First-principles data

With PBEsol+D3, we obtain for a neutral Sb-on-Al antisite defect in InAlAsSb (#25) (supercell size: 32 atoms) a calculated HOMO-LUMO energy gap ΔE$_{HL}$ of 0.000 eV. Calculations on a freestanding sheet of TiSn$_{3}$S$_{7}$Se with PBEsol (remark: doubtful) yield an ionization potential of 6.4 eV. With GLLB-SC, we obtain for a sheet of BiSbTe3 (C2/m) (2 layers) a calculated lowest direct bandgap of 0.853 eV. Calculations on the (010) surface of SnSi2Ge3 (Imm2) (6.1 Å film, hydrogen-capped) with PET-OMAD-S (machine-learned potential) yield a surface energy referenced to the bulk and molecular H$_{2}$ of 0.222 J/m2. Calculations on a (11-20) slab of Na$_{2}$ClBr (#166) (11.9 Å thick layer) with PBE+D4 yield an EA of 2.0 eV. Calculations on a Si-for-As substitution (site 2 of 2) in Ta$_{4}$As$_{3}$P (#5) (1 of 12 replaced) with r2SCAN+D3(BJ)-ATM (remark: doubtful) yield an energy of substitution of 0.9 eV. With LDA, we obtain for a neutral Si-on-Ge antisite defect (site 2 of 2) in Ge$_{2}$SiN$_{4}$ (#9) (pure-element reservoirs, 28-atom supercell) (remark: doubtful: it includes the strain energy of another functional's geometry) a defect formation energy of -2.4 eV. With PBEsol, we obtain for Mn substituting for Ru in RuS2 (Pnnm) (1 in 8) a total magnetization of the cell of 1 Bohr magnetons and a largest atomic spin magnetic moment of 1.213 Bohr magnetons. With r2SCAN+rVV10, we obtain for a vanadium-for-Cd substitution in Cd$_{2}$TeSe (#115) (1 of 16 replaced) a total magnetization of the cell of 3 Bohr magnetons and a largest atomic spin magnetic moment of 2.414 Bohr magnetons. Calculations on the (010) surface of Ni2GeSi (Pmn21) (15.8 Å film) with PBEsol yield a DOS within ~0.2 eV of E$_{F}$ of 0.437 states/eV per atom. Calculations on a (111) slab of potassium (#229) (7.6 Å thick layer) with PBE yield an average nearest-neighbor distance of 4.442 Å, a slab thickness d between the centres of the outermost atoms of 5.885 Å and a smallest interatomic separation of 4.414 Å. Calculations on a (11-20) slab of GaAlN$_{2}$ (#156) (7.9 Å thick layer) with PBE yield an average nearest-neighbor distance of 1.871 Å, a slab thickness d between the centres of the outermost atoms of 6.463 Å and a smallest interatomic separation of 1.802 Å. With PBE, we obtain for Lu$_{2}$TaNbO$_{8}$ (#3) an electron effective mass of 4.16 mₑ. With PBE, we obtain for a N-for-O substitution (site 2 of 3) in magnesium sulfate (#62) (doped with 6.25% nitrogen) a calculated maximum gap around the Fermi energy of 4.393 eV and a calculated HOMO-LUMO energy gap ΔE$_{HL}$ of 1.041 eV. With LDA, we obtain for a freestanding sheet of SnPtSe$_{4}$ (#11) (thickness of 2 layers) an EA of 4.9 eV. Calculations on a (11-20) slab of 2H-silver (7.2 Å thick layer) with PBE yield a DOS within ~0.2 eV of E$_{F}$ of 0.280 states/eV per atom.